First-principles data

HSE12 predicts that a substitutional Sc impurity at the Ca site (Sc_Ca) in Ca2LaIn9 intermetallic (space group P4/mmm) (on 1 of 4 sublattice sites) has a N(E) within ~0.4 eV of E_F of 0.397 states/eV per atom.
r2SCAN predicts that a neutral missing Rh atom (v_Rh) (next to 7 Ga, 6 Rh and 1 Sc) in ScRh6Ga5 intermetallic (space group C2/m) (36-site supercell, all Δμ = 0 relative to the elemental phases) has a formation enthalpy of 1.5 eV.
rVV10 gives VSnSSe3 (space group Pm) a total magnetic moment per atom of 0.1 μ_B/atom.
r²SCAN+SOC gives Ba2Ag2Cu2Se3S (space group Cm) a heat of formation of -1.0 eV per atom.
r²SCAN+D3(BJ) gives a neutral Ge-on-Si antisite defect (Ge_Si) (next to 3 Ge and 1 Si) in ordered Ge3.5Si1.5C2 (space group Cm) (calculated in a cell of 42 atoms) a N(E) within ~0.4 eV of E_F of 0.143 states/eV per atom.
WC gives Y4Co3Ga intermetallic (space group Pmm2) a computed E_g of 0.0 eV.
r²SCAN+D3(BJ) gives a substitutional Cd impurity at the Zn site (Cd_Zn) in Ba2ZnO2Cl2 (space group C2/m) (on 1 of 6 sublattice sites) a ΔE_sub of 0.7 eV.
PBEsol predicts that the (010) surface of zirconium tantalum silicide (Zr2Ta3Si4) (space group P21/c) (film thickness 10.2 Å) has a N(E) within ~0.2 eV of E_F of 0.531 states/eV per atom.
PBEsol predicts that a substitutional Ge impurity at the In site (Ge_In) in NbMn4In intermetallic (space group F-43m) (on 1 of 4 sublattice sites) has a lattice constant a of 6.750 Å, a ⟨d⟩ from the doped site to its 16 NNs of 2.800 Å and a lattice volume change on a per-atom basis of -1.452 %.
LDA gives the (10-10) surface of Sc3CoAl3Sn2 intermetallic (space group P-62m) (film thickness 6.0 Å) a WF of 4.2 eV.
MS1 gives the (100) surface of CoPt3Ni2 intermetallic (space group C2/m) (film thickness 12.9 Å) a N(E) within ~0.2 eV of E_F of 0.623 states/eV per atom, an electron spin polarization in an energy window around E_F of -27.41 % and a largest atomic spin magnetic moment of 2.119 Bohr magnetons.
HSE06 predicts that the (11-20) surface of beryllium zinc sulfide (BeZnS2) (space group Cm) (film thickness 7.2 Å) has a computed min. direct gap of 4.439 eV.
LDA gives a substitutional Sc impurity at the vanadium site (Sc_V) (3-fold site) in Ba3V2O3S4 (space group P63) (on 1 of 4 sublattice sites) a N(E) within ~0.4 eV of E_F of 0.206 states/eV per atom, an electron spin polarization in an energy window around E_F of 65.85 %, a total spin magnetic moment of the cell of 1.555 Bohr magnetons and a largest atomic spin magnetic moment of 0.821 Bohr magnetons.
HISS predicts that the (110) surface of sodium copper carbide (NaCuC2) (space group P4/mmm) (film thickness 13.1 Å) has an electron affinity of 3.6 eV.
r²SCAN+SOC gives a substitutional Co impurity at the Pt site (Co_Pt) in niobium platinum silicide (NbPtSi) (space group Pnma) (12.5% Co doping) a N(E) within ~0.4 eV of E_F of 0.523 states/eV per atom.
PBEsol predicts that a substitutional Sr impurity at the K site (Sr_K) in potassium trifluorostannate(II) (KSnF3) (space group P21/m) (on 1 of 6 sublattice sites) has a ΔE_sub of -1.2 eV.